DFT results

| formula | case | theory | remark | result |
|---|---|---|---|---|
| amorphous In-Ga oxide (In:Ga = 2:1) | O atom (bonded to 5 In; to 4 In without the defect; 3.93 Å from the defect) at interstitial H (charge +1; as a hydroxyl; nearest metals In at 2.5 Å, In at 2.6 Å, Ga at 2.6 Å, In at 3.0 Å and In at 3.3 Å) | HSE06 on r2SCAN geometries | such values missed their lab check; a learned potential made the glass | electric quadrupole coupling constant C_Q of the O-17 nucleus 3.07 MHz |
| amorphous ternary oxide containing indium and zinc in a mole ratio of 1 to 5 | O atom (bonded to 4 Zn; 1.71 Å from the defect) at interstitial H (charge -1; as a hydroxyl; nearest metals Zn at 2.4 Å, Zn at 2.4 Å, Zn at 2.4 Å, Zn at 2.6 Å and Zn at 2.7 Å) | HSE06 on r2SCAN geometries | such values missed their lab check; a learned potential made the glass; metals trap two of the electrons, and in HSE06 such forms are almost never as stable as charge +1; includes a lasting rearrangement of the glass | electric quadrupole coupling constant C_Q of the O-17 nucleus 4.12 MHz |
| amorphous In-Ga oxide (In:Ga = 1:5) | O atom (bonded to 1 In and 2 Ga; 3.88 Å from the defect) at interstitial H (charge -1; as H on metal; nearest metals In at 1.8 Å, Ga at 2.5 Å, Ga at 2.7 Å, Ga at 2.9 Å and Ga at 3.0 Å) | DFT-r2SCAN | such values missed their lab check; a learned potential made the glass; usually not the lowest form at this charge | electric quadrupole coupling constant C_Q of the O-17 nucleus 5.46 MHz; asymmetry parameter η of the electric field gradient tensor 0.33 |
| amorphous ternary oxide containing gallium and zinc in a mole ratio of 1 to 2 | O atom (bonded to 1 Ga and 2 Zn; 3.53 Å from the defect) at interstitial H (charge -1; as a hydroxyl; nearest metals Ga at 2.4 Å, Zn at 2.5 Å, Zn at 2.5 Å, Zn at 2.7 Å and Zn at 2.7 Å) | HSE06 on r2SCAN geometries | such values missed their lab check; a learned potential made the glass; metals trap two of the electrons, and in HSE06 such forms are almost never as stable as charge +1; includes a lasting rearrangement of the glass | electric quadrupole coupling constant C_Q of the O-17 nucleus 4.18 MHz |